First-principles data

When an O atom (bonded to 4 Ga; to 3 Ga without the defect; 2.60 Å from the defect) at interstitial H (charge -1; as H on metal; nearest metals Zn at 1.7 Å, Ga at 1.9 Å, Ga at 2.5 Å, Ga at 2.8 Å and Zn at 3.1 Å) in amorphous In-Ga-Zn-O (In:Ga:Zn = 1:2:1) is calculated with HSE06 on r²SCAN geometries (remark: such values missed their lab check; a learned potential made the glass; usually not the lowest form at this charge; includes a lasting rearrangement of the glass), the electric quadrupole coupling constant C_Q of the O-17 nucleus is 4.69 MHz. When HfI4 adsorbed on a full inhibitor layer of acetylacetone (enol) (bound by Hacac → C5H7O2* + ½ H2; 2.5 per nm²), less one molecule per cell, on clean Ru(0001) surface (in-plane cell area 1.57 nm², pressure of the gas 10 Pa) is calculated with transition-state theory on rev-vdW-DF2//r²SCAN+rVV10 (remark: not checked against measurements; with estimated vibrations), the log10 θ_mol,eq (fractional, non-reactive) at 250 °C is 0.0. When SiCl₃OC(CH₃)(CHC(CH₃)(O))(a) → acac(a) + SiCl₃(a) on NiSi (111) with Ni/Si termination (acac: acetylacetonate) is calculated with harmonic transition-state theory on r²SCAN+rVV10//rev-vdW-DF2 (remark: the same calculation in rev-vdW-DF2 missed its lab check on barriers; a lower, chelated state may have been missed; only an estimate, as no saddle converged), the log10 of the forward rate constant in s⁻¹ at 200 °C is 0.2, the log10 of the forward rate constant in s⁻¹ at 300 °C is 2.4 and the log10 of the forward rate constant in s⁻¹ at 400 °C is 4.0. When the sublimation 1/2 Al2(C4H10NO)2(Me)4(s) → AlC6H16NO(g) (C4H10NO has SMILES CNCCC[O-]) (molecular solid, P21/c, 2 f.u. per primitive cell) is calculated with rev-vdW-DF2 (remark: this method missed its lab check on differences between like compounds; this functional's sublimation energies depend on the pseudopotentials), the sublimation energy at 0 K without ZPE is 124.8 kJ mol⁻¹ and the sublimation enthalpy ΔH_sub at 298 K is 118.3 kJ mol⁻¹. When a freestanding ZrO₂ membrane with (001) faces and 4 cation layers, derived from the monoclinic P21/c polymorph (without adsorbed species) is calculated with one-shot HSE06 on r²SCAN+rVV10 orbitals and geometries (remark: not checked against measurements), the γ_surf (mean of both faces) is 1.45 J m⁻² and the ΔE vs. bulk monoclinic (P21/c) is 607.2 meV per cation. We ran PBEsol on r²SCAN geometries on Zn dissolved in TiN (titanium nitride) in Fm-3m, cubic (element-rich limits at μi = μi(pure element) or where a vacancy formation energy reaches zero, other compounds neglected) (remark: not checked against measurements) and found that its Ti-rich equilibrium activation enthalpy of interstitial diffusion, with its most stable site as the zero of energy is 7.40 eV and its N-rich equilibrium activation enthalpy of interstitial diffusion, with its most stable site as the zero of energy is 9.93 eV. We ran HSE06 on r²SCAN geometries on an O atom (bonded to 1 In and 2 Ga at 1.84 to 2.19 Å) in amorphous In-Ga-Zn-O (In:Ga:Zn = 2:2:1) (pristine structure from quench run 5) (remark: such values missed their lab check; a learned potential made the glass) and found that its electric quadrupole coupling constant C_Q of the O-17 nucleus is 5.65 MHz. When Mg-substituted wurtzite Al₀.₇₅Sc₀.₂₅N, 6.25% on cation sites, with 2.08% of N sites vacant to compensate (fully relaxed Al₃₃Sc₁₂Mg₃N₄₇ supercell, one special quasi-random structure) is calculated with r²SCAN+rVV10, the cell volume per cation is 22.79 Å^3, the unit-cell c/a ratio is 1.537 and the mean internal coordinate u is 0.3983. We ran HSE06 on r²SCAN geometries on an In atom (bonded to 5 O and 1 H; to 6 O without the defect; 2.20 Å from the defect) at an O vacancy holding two H (charge +2; as one H on metal and a hydroxyl; the missing O was bonded to 1 In and 2 Ga; nearest metals Ga at 1.7 Å, Ga at 2.2 Å, In at 2.4 Å, In at 3.2 Å and Ga at 3.4 Å) in amorphous In-Ga-O with In:Ga = 3:1 (remark: such values missed their lab check, which had only other elements; a learned potential made the glass; includes a lasting rearrangement of the glass) and found that its C_Q(¹¹⁵In) is 262 MHz. When the reactant complex of the gas-phase reaction CH3C(O)OH + Si(NH2)(OSiH3)3 → NH3 + Si(OSiH3)3(OC(O)(CH3)) (singlet; second reactant: a molecular model of an amino group on oxide; surface modeled: silicon oxynitride) is calculated with ωB97X-D3(BJ), the d(H–O) for the bond broken by the reaction is 1.00 Å, the Mayer bond index of the H-O bond that the reaction cleaves is 0.89, the d(Si–N) for the bond broken by the reaction is 1.74 Å, the Mayer bond index of the Si-N bond that the reaction cleaves is 1.13, the separation of the hydrogen and nitrogen atoms between which the reaction forms a bond is 1.77 Å and the Mayer bond index of the H-N bond that the reaction creates is 0.13. We ran r²SCAN ΔSCF on r²SCAN+rVV10 geometries on an N atom (in N2, which has no bond to the surface; bonded to N; one of 2 alike) of reacted N2O (split into N2 (with no bond to the surface) and O (on Si)) on bare (100)-oriented silicon surface with asymmetric dimers in a primitive (2×2) pattern (θ = 0.85 nm⁻²) (remark: not checked against measurements; other products may be lower) and found that its N 1s initial-state shift vs N bound to N in gaseous N₂O is 0.70 eV. When substitutional Ti on the Rh site 0.8 Å below the Si-terminated (011) surface of MnP-type RhSi (b < a < c setting) is calculated with RPBE on rescaled rev-vdW-DF2 geometries (remark: the same calculation in rev-vdW-DF2 missed its lab check on pure metals), the Ti-for-Rh substitution energy vs. solid titanium and rhodium is 1.19 eV and the seg. energy (ref. like site at depth 3.3 Å, negative favors this site) is 0.33 eV. We ran DFT (PBEsol) on a perovskite SrTiO₃/LaAlO₃ (111) superlattice (2 and 2 cation planes in turn, stress-free, space group P1, pseudocubic axes a ≤ b ≤ c, single domain at 0 K and fixed strain) (remark: the same calculation in r2SCAN+rVV10 missed its lab check; functionals give different space groups; the cell is polar, so this may be a frozen ferroelectric's response; omits the quantum motion that keeps real SrTiO3 non-polar) and found that its static relative permittivity εr (lowest principal value) is 44.2, its middle principal value of the diagonalised static permittivity tensor is 44.4 and its static dielectric constant εs (largest principal component) is 46.2. We ran B2GP-PLYP-D3(BJ)//ωB97X-D3(BJ) on the gas-phase ion-pair formation e⁻ + BCl2(NHMe) → BCl2⁻ + NHMe⁺ (rearranged) + e⁻ (remark: not checked against measurements) and found that its thermochemical threshold Eth(0 K) is 10.30 eV. We ran PBEsol on rescaled r²SCAN geometries on a self-supporting film (orientation (100), thickness 1.22 nm) of AlPt in P2₁3, cubic (10 atomic layers, both surfaces Al/Pt-terminated and cut 0.92 Å above the next Al/Pt plane, T = 300 K, transport along the lower-conductivity in-plane <100> direction) (remark: not checked against measurements) and found that its ballistic-limit G/W is 5.00 G₀/nm, its ballistic Landauer conductance per cross-sectional area G/A is 0.318 ×10¹⁵ S/m², its ratio of ballistic conductance per cross-sectional area to that of the bulk is 1.53 and its ratio of electrical conductivity to that of the bulk for a common constant relaxation time is 1.46. We ran LAK on r²SCAN geometries on a Ga atom (neighbours O at 1.83, 1.88, 1.93, 1.95 and 2.14 Å; nearest metal Ga at 2.91 Å; 3.73 Å from the defect) at interstitial H (charge 0; as a hydroxyl; nearest metals Ga at 2.2 Å, Ga at 2.6 Å, Ga at 2.7 Å, Ga at 2.7 Å and Ga at 2.7 Å) in amorphous Ga₂O₃ (a-Ga₂O₃) (remark: a learned potential made the glass; this form is never the stable one in HSE06) and found that its Ns↑ − Ns↓ in the atom's PAW sphere is -0.001 electrons, its p-electron spin moment of the atom within its PAW sphere is -0.002 electrons and its nd↑ − nd↓ in the atom's PAW sphere is -0.001 electrons.